Relaxed structures from a DFT study of an As vacancy near the interface of pseudomorphic In0.5Al0.5As on In0.5Ga0.5As(001)

They can include metastable forms and reference structures, such as a clean host or a free molecule. Learned potentials proposed many of the starting structures, and made any amorphous part.

A periodic cell (Al24As95Ga24In48, charge -3), relaxed in r2SCAN:
191
Lattice="11.8138 0 0 0 11.8138 0 0 0 35.1779" pbc="T T T"
As 4.306 1.488 0.685
As 10.213 1.485 0.69
As 1.596 4.453 0.692
As 7.504 4.453 0.688
As 4.307 7.393 0.691
As 10.214 7.393 0.687
As 1.598 10.359 0.689
As 7.505 10.36 0.691
In 5.904 0.013 2.161
In 11.812 0.011 2.163
Ga 2.952 2.963 2.152
Ga 8.859 2.963 2.152
In 5.906 5.918 2.164
In 11.811 5.919 2.164
Ga 2.952 8.87 2.153
Ga 8.86 8.87 2.152
As 1.601 1.483 3.63
As 7.507 1.483 3.63
As 4.321 4.423 3.63
As 10.227 4.423 3.628
As 1.601 7.39 3.631
As 7.509 7.391 3.63
As 4.321 10.331 3.628
As 10.228 10.33 3.63
In 0.007 2.95 5.112
In 5.914 2.949 5.113
Ga 2.962 5.9 5.095
Ga 8.869 5.9 5.091
In 0.007 8.856 5.113
In 5.914 8.856 5.112
Ga 2.961 11.806 5.091
Ga 8.868 11.808 5.093
As 4.329 1.448 6.565
As 10.236 1.452 6.569
As 1.611 4.423 6.571
As 7.52 4.424 6.568
As 4.33 7.358 6.57
As 10.236 7.357 6.567
As 1.612 10.331 6.569
As 7.517 10.331 6.57
Ga 2.973 2.926 8.034
Ga 8.878 2.932 8.038
Ga 2.97 8.838 8.038
Ga 8.878 8.836 8.036
In 0.017 5.888 8.06
In 5.926 5.884 8.059
In 0.017 11.793 8.059
In 5.922 11.794 8.061
As 1.62 1.455 9.51
As 7.526 1.458 9.509
As 4.346 4.377 9.502
As 10.246 4.389 9.51
As 1.621 7.363 9.51
As 7.527 7.364 9.51
As 4.337 10.295 9.51
As 10.246 10.292 9.505
In 0.028 2.92 11.008
In 5.935 2.914 11.016
Ga 2.987 5.859 10.969
Ga 8.887 5.871 10.986
In 0.025 8.825 11.008
In 5.931 8.824 11.009
Ga 2.979 11.775 10.987
Ga 8.886 11.774 10.976
As 10.252 1.416 12.441
As 1.641 4.395 12.443
As 4.351 7.307 12.439
As 7.535 10.306 12.446
As 4.348 1.413 12.458
As 7.535 4.401 12.456
As 10.257 7.324 12.454
As 1.629 10.299 12.456
Ga 2.994 2.906 13.935
Ga 8.902 2.901 13.925
In 0.05 5.853 13.95
Ga 2.993 8.784 13.916
Ga 8.887 8.809 13.926
In 5.943 5.858 13.971
In 5.937 11.749 13.966
In 0.033 11.772 13.952
As 1.642 1.43 15.39
As 7.526 1.448 15.381
As 10.289 4.348 15.377
As 4.348 4.367 15.408
As 1.643 7.332 15.403
As 7.545 7.345 15.404
As 4.37 10.202 15.381
As 10.255 10.27 15.381
Ga 8.918 5.829 16.849
Ga 3.012 11.707 16.817
Ga 8.885 11.762 16.846
In 0.073 2.906 16.919
In 5.953 2.915 16.929
Ga 3.011 5.859 16.92
In 0.036 8.8 16.89
In 5.929 8.745 16.966
As 4.362 1.323 18.266
As 10.248 1.409 18.298
As 7.573 4.412 18.321
As 10.27 7.303 18.329
As 1.643 10.279 18.319
As 7.534 10.306 18.323
As 1.692 4.357 18.387
As 4.405 7.216 18.453
Al 3.071 2.766 19.808
Al 8.845 2.853 19.794
In 0.067 5.846 19.85
Al 3.016 8.798 19.797
Al 8.889 8.812 19.774
In 11.799 11.724 19.79
In 6.028 0.035 19.878
In 5.938 5.605 20.071
As 1.53 1.428 21.205
As 10.183 4.416 21.229
As 7.531 7.391 21.226
As 10.193 10.292 21.245
As 4.311 10.353 21.234
As 1.681 7.333 21.301
As 7.376 1.682 21.366
In 4.467 3.928 21.775
Al 8.799 0.093 22.589
Al 2.962 0.074 22.7
In 11.808 2.974 22.69
Al 8.789 5.875 22.74
In 0.021 8.844 22.702
In 5.915 8.864 22.687
Al 3.027 5.888 22.896
As 4.33 1.777 23.872
As 7.297 4.304 23.913
As 10.169 1.509 24.136
As 1.593 10.388 24.149
As 7.481 10.427 24.122
As 1.481 4.496 24.245
As 10.164 7.42 24.155
As 4.32 7.481 24.267
In 5.831 0.226 25.403
Al 2.935 2.97 25.528
Al 8.748 3.07 25.473
In 5.983 5.868 25.517
In 11.783 0.055 25.583
Al 8.816 8.93 25.577
Al 2.949 8.966 25.642
In 11.71 5.969 25.674
As 7.48 1.545 27.015
As 4.282 4.475 27.028
As 4.317 10.5 27.024
As 1.581 1.53 27.063
As 10.109 4.454 27.084
As 1.582 7.448 27.082
As 7.482 7.432 27.057
As 10.186 10.382 27.069
Al 2.934 0.07 28.516
Al 8.817 0.062 28.48
In 5.878 3.004 28.48
In 11.775 3.007 28.493
Al 2.946 5.945 28.492
Al 8.813 5.962 28.527
In 5.876 8.947 28.458
In 11.789 8.912 28.53
As 4.291 1.531 30.004
As 10.182 1.515 29.986
As 1.585 4.475 29.986
As 7.471 4.473 30.004
As 4.292 7.444 29.968
As 10.19 7.42 30.008
As 1.591 10.392 30.001
As 7.49 10.386 29.984
In 5.889 0.04 31.445
In 11.788 0.046 31.446
Al 2.934 2.999 31.446
Al 8.836 2.993 31.441
In 5.877 5.961 31.443
Al 2.939 8.898 31.439
Al 8.838 8.905 31.443
In 11.801 5.942 31.451
As 1.589 1.513 32.932
As 7.497 1.51 32.933
As 4.29 4.467 32.933
As 10.201 4.454 32.931
As 1.595 7.418 32.931
As 7.496 7.42 32.931
As 4.296 10.362 32.931
As 10.2 10.366 32.932
Al 2.942 0.025 34.383
Al 8.849 0.026 34.387
In 5.894 2.985 34.391
In 11.802 2.98 34.398
Al 2.941 5.934 34.391
Al 8.85 5.933 34.382
In 5.896 8.888 34.398
In 11.804 8.887 34.393

A periodic cell (Al24As95Ga24In48, charge -2, net moment 1 μB), relaxed in r2SCAN:
191
Lattice="11.8138 0 0 0 11.8138 0 0 0 35.1779" pbc="T T T"
As 4.31 1.482 0.684
As 10.216 1.479 0.688
As 1.603 4.449 0.687
As 7.508 4.448 0.686
As 4.311 7.386 0.689
As 10.218 7.387 0.686
As 1.602 10.354 0.687
As 7.509 10.356 0.688
In 0.001 0.005 2.164
In 5.908 0.008 2.162
Ga 2.955 2.958 2.152
Ga 8.862 2.959 2.152
In 0.002 5.913 2.163
In 5.909 5.912 2.164
Ga 2.955 8.865 2.153
Ga 8.863 8.866 2.152
As 1.601 1.481 3.629
As 7.508 1.481 3.63
As 4.321 4.421 3.63
As 10.228 4.421 3.629
As 1.602 7.387 3.631
As 7.509 7.388 3.63
As 4.321 10.328 3.628
As 10.227 10.328 3.63
In 0.006 2.946 5.112
In 5.913 2.947 5.112
Ga 2.961 5.898 5.096
Ga 8.867 5.899 5.093
In 0.006 8.853 5.112
In 5.913 8.853 5.113
Ga 2.96 11.804 5.092
Ga 8.867 11.806 5.095
As 4.325 1.45 6.567
As 10.232 1.453 6.572
As 1.607 4.422 6.573
As 7.515 4.425 6.57
As 4.327 7.358 6.573
As 10.232 7.359 6.569
As 1.607 10.33 6.571
As 7.513 10.331 6.572
Ga 2.967 2.927 8.037
Ga 8.872 2.934 8.039
Ga 2.964 8.839 8.039
Ga 8.873 8.839 8.038
In 0.011 5.888 8.058
In 5.919 5.884 8.062
In 0.011 11.793 8.06
In 5.917 11.794 8.06
As 1.612 1.456 9.514
As 7.516 1.461 9.512
As 4.335 4.381 9.511
As 10.236 4.394 9.512
As 1.611 7.365 9.513
As 7.52 7.366 9.514
As 4.329 10.299 9.513
As 10.237 10.297 9.513
In 0.017 2.923 11.005
In 5.926 2.916 11.019
Ga 2.971 5.863 10.973
Ga 8.878 5.875 10.987
In 0.015 8.827 11.009
In 5.922 8.828 11.006
Ga 2.969 11.778 10.988
Ga 8.874 11.781 10.979
As 10.237 1.428 12.446
As 4.338 7.314 12.44
As 4.332 1.419 12.465
As 1.617 4.402 12.452
As 7.527 4.405 12.462
As 10.244 7.331 12.462
As 1.619 10.301 12.461
As 7.519 10.313 12.452
Ga 2.974 2.913 13.931
Ga 8.892 2.912 13.933
Ga 2.979 8.784 13.916
Ga 8.873 8.818 13.924
In 0.017 11.777 13.942
In 0.023 5.857 13.962
In 5.927 5.862 13.962
In 5.92 11.756 13.968
As 1.614 1.44 15.389
As 7.508 1.461 15.388
As 4.332 4.374 15.404
As 10.259 4.363 15.416
As 1.632 7.329 15.412
As 7.527 7.35 15.403
As 4.35 10.207 15.388
As 10.239 10.282 15.383
Ga 2.982 11.717 16.802
Ga 8.871 11.779 16.838
In 0.063 2.915 16.934
In 5.93 2.926 16.922
Ga 2.994 5.848 16.917
Ga 8.871 5.846 16.876
In 0.02 8.805 16.875
In 5.92 8.752 16.955
As 4.336 1.331 18.254
As 10.208 1.437 18.31
As 10.257 7.315 18.332
As 1.614 10.296 18.312
As 7.528 10.31 18.314
As 1.705 4.346 18.418
As 7.485 4.451 18.37
As 4.372 7.236 18.448
In 5.992 0.018 19.832
Al 3.072 2.739 19.846
Al 8.806 2.898 19.788
In 0.051 5.843 19.828
Al 2.992 8.822 19.779
Al 8.888 8.833 19.766
In 11.773 11.744 19.775
In 5.874 5.724 20.139
As 1.522 1.408 21.216
As 10.177 4.419 21.228
As 4.306 10.347 21.228
As 10.168 10.327 21.248
As 7.314 1.692 21.329
As 1.672 7.337 21.268
As 7.552 7.423 21.252
In 4.794 3.595 21.808
Al 8.769 0.12 22.619
Al 2.951 0.044 22.696
In 11.805 2.969 22.676
Al 8.798 5.875 22.742
In 0.008 8.851 22.693
In 5.925 8.892 22.694
Al 3.098 5.903 22.779
As 4.32 1.71 23.925
As 7.305 4.309 23.919
As 10.176 1.513 24.135
As 1.579 4.48 24.147
As 10.187 7.402 24.149
As 1.592 10.367 24.148
As 7.496 10.425 24.137
As 4.347 7.451 24.227
In 5.866 0.197 25.458
Al 2.95 2.97 25.542
Al 8.762 3.063 25.48
In 5.994 5.863 25.534
In 11.787 0.043 25.584
In 11.79 5.953 25.617
Al 2.957 8.931 25.62
Al 8.841 8.915 25.58
As 7.5 1.55 27.029
As 4.297 4.466 27.032
As 10.161 4.457 27.039
As 4.321 10.466 27.013
As 1.586 1.525 27.051
As 1.603 7.432 27.074
As 7.498 7.426 27.052
As 10.198 10.371 27.067
Al 2.943 0.056 28.504
Al 8.832 0.052 28.487
In 5.888 2.997 28.499
In 11.783 2.999 28.496
Al 2.959 5.933 28.499
Al 8.848 5.952 28.504
In 5.889 8.932 28.468
In 11.803 8.897 28.527
As 4.298 1.513 29.996
As 10.196 1.505 29.984
As 1.593 4.465 29.982
As 7.498 4.471 29.988
As 4.305 7.43 29.969
As 10.205 7.408 30
As 1.602 10.382 29.99
As 7.5 10.379 29.98
In 11.802 0.034 31.448
Al 2.943 2.986 31.443
Al 8.848 2.985 31.439
In 5.898 5.95 31.442
Al 2.95 8.89 31.438
Al 8.849 8.894 31.44
In 5.898 0.029 31.45
In 11.811 5.932 31.455
As 1.598 1.506 32.928
As 7.505 1.505 32.927
As 10.209 4.445 32.928
As 4.302 4.456 32.922
As 1.603 7.413 32.927
As 7.507 7.415 32.928
As 4.303 10.353 32.928
As 10.209 10.356 32.926
Al 2.949 0.017 34.383
Al 8.856 0.019 34.383
In 5.901 2.977 34.393
In 11.809 2.971 34.4
Al 2.951 5.926 34.385
Al 8.857 5.925 34.383
In 5.903 8.879 34.4
In 11.81 8.879 34.395

A periodic cell (Al24As95Ga24In48, charge -2, net moment 1 μB), relaxed in r2SCAN:
191
Lattice="11.8138 0 0 0 11.8138 0 0 0 35.1779" pbc="T T T"
As 4.299 1.486 0.683
As 10.207 1.482 0.689
As 1.591 4.452 0.691
As 7.497 4.452 0.686
As 4.3 7.391 0.69
As 10.207 7.391 0.684
As 1.592 10.359 0.687
As 7.499 10.358 0.69
In 5.9 0.014 2.161
In 11.808 0.011 2.164
Ga 2.948 2.962 2.152
Ga 8.854 2.962 2.151
In 5.902 5.919 2.164
In 11.807 5.92 2.163
Ga 2.948 8.87 2.153
Ga 8.856 8.869 2.152
As 1.599 1.483 3.631
As 7.505 1.483 3.629
As 4.318 4.423 3.628
As 10.224 4.423 3.627
As 1.598 7.39 3.631
As 7.506 7.39 3.631
As 4.318 10.331 3.628
As 10.225 10.33 3.628
In 0.007 2.952 5.112
In 5.914 2.951 5.11
Ga 2.961 5.901 5.093
Ga 8.868 5.901 5.092
In 0.006 8.858 5.111
In 5.913 8.858 5.112
Ga 2.961 11.808 5.093
Ga 8.867 11.808 5.093
As 4.331 1.452 6.567
As 10.237 1.453 6.569
As 1.613 4.424 6.572
As 7.52 4.423 6.569
As 4.33 7.359 6.57
As 10.237 7.36 6.568
As 1.612 10.331 6.57
As 7.518 10.332 6.571
Ga 2.976 2.931 8.036
Ga 8.88 2.934 8.037
Ga 2.973 8.84 8.037
Ga 8.881 8.839 8.036
In 0.02 5.891 8.058
In 5.927 5.887 8.057
In 0.019 11.796 8.057
In 5.926 11.797 8.059
As 1.626 1.456 9.51
As 7.531 1.459 9.512
As 4.35 4.383 9.51
As 10.249 4.392 9.509
As 1.624 7.365 9.513
As 7.531 7.363 9.509
As 4.341 10.299 9.509
As 10.251 10.296 9.509
In 0.034 2.924 11
In 5.944 2.918 11.017
Ga 2.991 5.867 10.973
Ga 8.893 5.873 10.982
In 0.032 8.83 11.008
In 5.936 8.826 11
Ga 2.986 11.78 10.984
Ga 8.893 11.779 10.977
As 10.264 1.423 12.443
As 1.643 4.397 12.445
As 4.356 7.321 12.445
As 7.541 10.303 12.445
As 4.356 1.415 12.46
As 7.549 4.401 12.46
As 10.261 7.328 12.454
As 1.637 10.306 12.458
Ga 3.002 2.909 13.928
Ga 8.921 2.906 13.926
In 0.052 5.859 13.943
Ga 3 8.8 13.92
Ga 8.896 8.813 13.922
In 5.951 5.863 13.957
In 5.945 11.745 13.959
In 0.044 11.778 13.95
As 1.653 1.435 15.397
As 7.55 1.435 15.37
As 4.354 4.375 15.397
As 10.307 4.353 15.396
As 1.641 7.345 15.398
As 7.554 7.345 15.401
As 4.376 10.219 15.402
As 10.265 10.275 15.381
Ga 8.93 5.843 16.847
Ga 3.018 11.728 16.84
Ga 8.904 11.761 16.847
In 0.098 2.908 16.933
In 5.97 2.903 16.878
Ga 3.004 5.868 16.886
In 0.04 8.812 16.89
In 5.948 8.75 16.957
As 4.391 1.36 18.281
As 10.265 1.412 18.308
As 7.587 4.38 18.292
As 10.278 7.31 18.336
As 1.657 10.279 18.331
As 7.546 10.306 18.325
As 1.723 4.383 18.398
As 4.384 7.225 18.425
Al 8.851 2.845 19.792
Al 3.191 2.885 19.816
In 0.072 5.851 19.849
Al 3.015 8.79 19.809
Al 8.878 8.799 19.776
In 0.039 11.765 19.796
In 6.033 0.025 19.865
In 5.859 5.534 19.941
As 1.616 1.513 21.199
As 10.182 4.414 21.221
As 7.454 7.337 21.179
As 10.219 10.298 21.228
As 4.314 10.351 21.228
As 1.705 7.303 21.315
As 7.377 1.668 21.358
In 4.793 3.897 22.155
Al 8.807 0.077 22.581
Al 2.953 0.059 22.683
In 11.81 2.979 22.685
Al 8.766 5.882 22.688
In 0.022 8.825 22.698
In 5.906 8.851 22.678
Al 3.052 5.868 22.927
As 4.302 1.714 23.932
As 7.247 4.354 23.903
As 10.163 1.506 24.115
As 10.141 7.403 24.129
As 1.57 10.396 24.139
As 7.487 10.406 24.102
As 1.483 4.485 24.243
As 4.303 7.504 24.273
In 5.852 0.173 25.431
Al 8.707 3.03 25.446
In 11.763 0.055 25.587
Al 2.912 2.968 25.559
In 5.946 5.907 25.553
Al 8.814 8.919 25.569
Al 2.921 8.978 25.644
In 11.697 5.966 25.657
As 7.464 1.538 27.018
As 10.073 4.443 27.038
As 4.27 4.472 27.035
As 4.299 10.492 27.03
As 1.559 1.524 27.069
As 1.559 7.447 27.071
As 7.479 7.439 27.062
As 10.175 10.372 27.062
Al 2.921 0.07 28.524
Al 8.81 0.053 28.482
In 5.864 3.001 28.493
In 11.741 3.009 28.483
Al 2.924 5.946 28.493
Al 8.804 5.951 28.518
In 5.862 8.943 28.472
In 11.775 8.907 28.536
As 4.28 1.527 30.005
As 10.169 1.51 29.982
As 1.559 4.472 29.972
As 7.463 4.47 30
As 4.277 7.436 29.966
As 10.177 7.41 30.001
As 1.578 10.389 29.999
As 7.478 10.386 29.982
In 11.779 0.045 31.45
Al 2.916 3 31.441
Al 8.826 2.989 31.443
In 5.867 5.957 31.445
Al 2.929 8.896 31.441
Al 8.827 8.899 31.44
In 5.88 0.038 31.454
In 11.789 5.941 31.456
As 1.579 1.514 32.928
As 7.489 1.509 32.933
As 10.192 4.449 32.928
As 4.277 4.463 32.926
As 1.585 7.417 32.929
As 7.486 7.418 32.928
As 4.287 10.358 32.929
As 10.191 10.361 32.926
Al 2.935 0.024 34.382
Al 8.843 0.023 34.386
In 5.884 2.985 34.392
In 11.795 2.979 34.401
Al 2.934 5.933 34.389
Al 8.841 5.931 34.382
In 5.889 8.886 34.401
In 11.796 8.887 34.395

A periodic cell (Al24As95Ga24In48, charge -1), relaxed in r2SCAN:
191
Lattice="11.8138 0 0 0 11.8138 0 0 0 35.1779" pbc="T T T"
As 4.313 1.473 0.681
As 10.217 1.469 0.684
As 1.605 4.441 0.682
As 7.51 4.441 0.684
As 4.31 7.375 0.681
As 10.219 7.378 0.683
As 1.603 10.347 0.684
As 7.512 10.349 0.683
In 0.004 0.001 2.165
In 5.911 0.003 2.163
Ga 2.958 2.956 2.151
Ga 8.864 2.955 2.153
In 0.005 5.909 2.164
In 5.91 5.909 2.164
Ga 2.958 8.861 2.152
Ga 8.865 8.863 2.152
As 1.599 1.485 3.63
As 7.505 1.484 3.632
As 4.317 4.425 3.631
As 10.225 4.425 3.631
As 1.599 7.391 3.632
As 7.505 7.391 3.63
As 4.319 10.332 3.631
As 10.224 10.332 3.631
Ga 2.958 0.002 5.097
Ga 8.865 0 5.098
In 0.005 2.954 5.115
In 5.91 2.954 5.116
Ga 2.959 5.908 5.098
Ga 8.864 5.908 5.097
In 0.004 8.861 5.115
In 5.912 8.86 5.116
As 4.316 1.471 6.579
As 10.226 1.468 6.577
As 1.599 4.439 6.577
As 7.505 4.439 6.576
As 4.319 7.373 6.58
As 10.224 7.377 6.576
As 1.598 10.347 6.576
As 7.507 10.345 6.577
Ga 2.957 2.957 8.049
Ga 8.864 2.953 8.043
Ga 2.957 8.861 8.043
Ga 8.866 8.861 8.047
In 0.005 -0.001 8.067
In 0.004 5.908 8.063
In 5.911 5.902 8.069
In 5.911 11.813 8.063
As 1.598 1.486 9.526
As 7.506 1.484 9.52
As 4.317 4.42 9.534
As 10.223 4.421 9.519
As 1.597 7.395 9.521
As 7.506 7.392 9.524
As 4.316 10.328 9.52
As 10.226 10.327 9.529
Ga 2.96 0 10.994
Ga 8.862 0 10.994
In 5.907 2.936 11.019
In 0.001 2.955 11.013
Ga 2.956 5.918 10.997
Ga 8.865 5.904 10.991
In 0.007 8.859 11.02
In 5.906 8.857 11.011
As 4.325 1.442 12.485
As 10.217 1.472 12.47
As 1.603 4.437 12.464
As 7.494 4.441 12.459
As 4.305 7.394 12.48
As 10.229 7.365 12.472
As 1.604 10.348 12.474
As 7.497 10.345 12.465
Ga 2.969 2.955 13.933
Ga 8.844 2.956 13.933
Ga 8.854 8.854 13.923
In 0.009 0.007 13.954
In 0.02 5.904 13.966
In 5.888 5.898 13.95
Ga 2.964 8.893 13.977
In 5.899 11.769 13.998
As 1.618 1.486 15.403
As 7.471 1.497 15.411
As 4.312 4.413 15.418
As 10.213 4.419 15.394
As 1.625 7.39 15.424
As 7.474 7.397 15.39
As 10.215 10.326 15.381
As 4.319 10.32 15.523
Ga 8.83 5.909 16.836
Ga 8.837 11.804 16.833
In 0.004 2.943 16.865
In 5.877 2.941 16.948
Ga 2.975 5.901 16.915
In 0.01 8.873 16.866
Ga 2.98 0.1 16.974
In 5.882 8.748 16.998
As 10.239 1.426 18.287
As 7.516 4.44 18.331
As 1.546 4.466 18.325
As 10.158 7.422 18.274
As 1.637 10.321 18.328
As 7.456 10.377 18.323
As 4.206 1.684 18.535
As 4.394 7.16 18.529
Al 8.888 2.924 19.721
In 11.732 5.949 19.734
In 5.855 0.065 19.787
Al 2.982 8.799 19.774
Al 8.819 8.884 19.757
In 0.01 11.783 19.78
Al 2.807 3.346 20.169
In 5.936 5.528 20.192
As 1.543 1.493 21.239
As 7.509 1.514 21.212
As 10.198 4.418 21.222
As 1.571 7.357 21.193
As 7.522 7.393 21.225
As 4.299 10.323 21.226
As 10.198 10.324 21.221
Al 2.821 5.457 22.244
In 5.934 3.376 22.299
Al 2.976 0.064 22.645
In 11.735 2.905 22.727
Al 8.887 5.946 22.687
In 5.855 8.785 22.696
In 0.024 8.871 22.685
Al 8.815 11.801 22.667
As 4.39 1.689 23.91
As 4.182 7.154 23.916
As 1.554 4.41 24.116
As 7.53 4.461 24.128
As 7.458 10.327 24.12
As 1.644 10.364 24.112
As 10.156 1.418 24.173
As 10.233 7.413 24.156
In 5.878 0.118 25.47
Al 2.973 2.959 25.508
In 5.865 5.93 25.523
Al 2.982 8.766 25.455
Al 8.835 2.952 25.585
In 0.009 5.921 25.599
Al 8.838 8.877 25.585
In 0.015 11.793 25.599
As 4.307 10.34 26.922
As 1.631 1.491 27.018
As 4.3 4.426 27.028
As 10.21 4.423 27.047
As 1.628 7.4 27.039
As 7.48 7.387 27.03
As 7.482 1.488 27.053
As 10.207 10.329 27.062
Al 2.963 11.788 28.448
Al 8.851 0.008 28.501
In 0.019 2.956 28.501
In 5.888 2.965 28.517
Al 2.966 5.907 28.491
Al 8.845 5.909 28.488
In 0.009 8.856 28.514
In 5.897 8.908 28.465
As 4.295 1.45 29.964
As 10.218 1.478 29.971
As 1.611 4.443 29.979
As 7.503 4.442 29.981
As 4.314 7.402 29.956
As 10.208 7.371 29.973
As 1.613 10.349 29.968
As 7.504 10.349 29.977
In 0.006 0.004 31.444
Al 2.955 2.945 31.428
Al 8.863 2.959 31.433
In 5.905 5.927 31.443
Al 2.959 8.864 31.43
Al 8.861 8.862 31.43
In 5.905 0.005 31.453
In 0 5.906 31.451
As 1.604 1.486 32.921
As 7.513 1.488 32.917
As 4.308 4.426 32.907
As 10.213 4.424 32.922
As 1.605 7.394 32.914
As 7.513 7.396 32.921
As 4.306 10.331 32.922
As 10.216 10.332 32.913
Al 2.956 0.002 34.382
Al 8.865 0.002 34.377
In 0.003 2.955 34.4
In 5.91 2.962 34.393
Al 2.956 5.907 34.374
Al 8.863 5.91 34.381
In 0.004 8.863 34.395
In 5.91 8.864 34.4

A periodic cell (Al24As95Ga24In48, charge -1), relaxed in r2SCAN:
191
Lattice="11.8138 0 0 0 11.8138 0 0 0 35.1779" pbc="T T T"
As 4.311 1.478 0.682
As 10.216 1.476 0.684
As 1.606 4.449 0.681
As 7.508 4.446 0.681
As 4.311 7.384 0.685
As 10.219 7.384 0.684
As 1.603 10.353 0.683
As 7.511 10.355 0.683
In 0 0.004 2.164
In 5.908 0.005 2.164
Ga 2.955 2.959 2.151
Ga 8.86 2.957 2.152
In 0.002 5.911 2.164
In 5.908 5.91 2.164
Ga 2.954 8.864 2.153
Ga 8.862 8.865 2.152
As 1.597 1.484 3.629
As 7.503 1.484 3.631
As 4.316 4.424 3.631
As 10.223 4.424 3.631
As 1.597 7.39 3.632
As 7.503 7.39 3.63
As 4.316 10.33 3.631
As 10.223 10.331 3.631
In 0.001 2.949 5.115
In 5.907 2.95 5.115
Ga 2.954 5.902 5.098
Ga 8.859 5.903 5.097
In 0 8.856 5.114
In 5.907 8.855 5.115
Ga 2.953 11.81 5.095
Ga 8.861 11.81 5.097
As 4.315 1.459 6.574
As 10.222 1.46 6.577
As 1.599 4.428 6.578
As 7.501 4.432 6.579
As 4.315 7.366 6.578
As 10.221 7.368 6.575
As 1.595 10.338 6.576
As 7.504 10.336 6.576
Ga 2.957 2.938 8.046
Ga 8.861 2.942 8.043
Ga 2.952 8.848 8.043
Ga 8.86 8.847 8.046
In 5.902 5.893 8.071
In 11.812 5.894 8.06
In 5.907 11.801 8.061
In 11.812 11.8 8.066
As 1.596 1.467 9.524
As 7.503 1.468 9.52
As 4.314 4.396 9.532
As 10.221 4.406 9.52
As 1.593 7.376 9.519
As 7.503 7.377 9.525
As 4.315 10.311 9.519
As 10.22 10.31 9.527
In 0.001 2.936 11.01
In 5.918 2.929 11.023
Ga 2.94 5.88 10.99
Ga 8.86 5.884 10.993
In 5.906 8.843 11.012
In 11.812 8.836 11.016
Ga 2.956 11.791 10.991
Ga 8.857 11.795 10.994
As 4.314 1.442 12.469
As 10.22 1.451 12.464
As 1.572 4.428 12.481
As 7.521 4.411 12.48
As 4.319 7.332 12.451
As 10.218 7.346 12.473
As 1.603 10.313 12.468
As 7.496 10.329 12.473
Ga 2.958 2.943 13.926
Ga 2.956 8.797 13.922
Ga 8.851 8.827 13.935
In 0.002 11.792 13.939
Ga 8.886 2.931 13.966
In 5.905 5.869 13.956
In 11.771 5.868 14.001
In 5.9 11.79 13.976
As 1.594 1.475 15.382
As 7.49 1.489 15.416
As 4.319 4.386 15.415
As 1.602 7.335 15.419
As 7.506 7.34 15.411
As 4.323 10.239 15.391
As 10.223 10.3 15.383
As 10.203 4.388 15.511
Ga 2.949 11.756 16.787
Ga 8.871 11.804 16.832
Ga 2.975 5.862 16.912
In 5.907 8.77 16.915
In 11.804 8.815 16.868
In 0.087 2.945 16.965
In 5.938 2.978 16.952
Ga 8.755 5.85 16.987
As 4.351 1.337 18.244
As 10.185 1.491 18.312
As 10.244 7.312 18.34
As 7.55 10.283 18.28
As 1.56 10.361 18.283
As 4.314 7.311 18.404
As 1.775 4.34 18.481
As 7.275 4.544 18.571
Al 2.943 8.896 19.714
Al 8.787 2.974 19.757
In 0.055 5.841 19.809
Al 8.869 8.811 19.766
In 5.973 11.746 19.755
In 11.767 11.811 19.772
Al 3.2 2.727 19.912
In 5.419 5.885 20.421
As 1.584 1.419 21.235
As 7.447 1.522 21.226
As 10.197 4.413 21.227
As 1.613 7.437 21.199
As 7.49 7.386 21.219
As 4.311 10.325 21.222
As 10.176 10.329 21.222
In 5.283 2.974 21.97
Al 3.228 6.122 22.541
Al 8.853 0.066 22.662
In 0.061 3.006 22.669
Al 8.78 5.871 22.681
In 5.983 8.927 22.7
In 11.783 8.856 22.694
Al 2.935 11.78 22.702
As 7.268 4.301 23.868
As 4.307 1.532 24.039
As 1.783 4.54 23.967
As 10.234 1.53 24.112
As 10.188 7.348 24.125
As 4.378 7.495 24.207
As 1.567 10.333 24.161
As 7.556 10.412 24.164
Al 8.759 3.022 25.44
In 5.914 0.101 25.548
Al 2.983 3.001 25.512
In 0.087 5.922 25.509
In 5.97 5.861 25.516
In 11.802 0.046 25.601
Al 2.956 8.915 25.625
Al 8.88 8.871 25.585
As 10.205 4.452 26.936
As 1.615 1.547 27.019
As 7.524 1.545 27.032
As 4.317 4.456 27.029
As 7.507 7.395 27.028
As 4.323 10.414 27.043
As 1.614 7.406 27.06
As 10.218 10.353 27.061
Al 8.855 0.035 28.489
Al 2.956 0.061 28.495
In 5.908 2.99 28.508
In 11.78 2.991 28.467
Al 2.966 5.918 28.5
Al 8.89 5.928 28.457
In 0.006 8.88 28.526
In 5.907 8.886 28.488
As 4.312 1.505 29.988
As 10.214 1.497 29.97
As 1.588 4.451 29.963
As 7.534 4.468 29.962
As 4.312 7.402 29.973
As 10.215 7.389 29.978
As 1.616 10.379 29.972
As 7.51 10.365 29.968
In 0.003 0.024 31.446
In 5.908 0.017 31.45
Al 2.946 2.979 31.434
Al 8.864 2.977 31.431
In 5.924 5.931 31.44
Al 2.96 8.885 31.432
Al 8.861 8.879 31.429
In 0.005 5.923 31.453
As 1.605 1.502 32.921
As 7.513 1.502 32.915
As 4.311 4.447 32.908
As 10.216 4.438 32.922
As 1.608 7.411 32.916
As 7.516 7.41 32.921
As 4.31 10.346 32.922
As 10.215 10.347 32.913
Al 2.954 0.013 34.381
Al 8.862 0.013 34.377
In 0 2.965 34.401
In 5.905 2.967 34.391
Al 2.958 5.923 34.376
Al 8.863 5.919 34.381
In 0 8.874 34.395
In 5.909 8.872 34.4
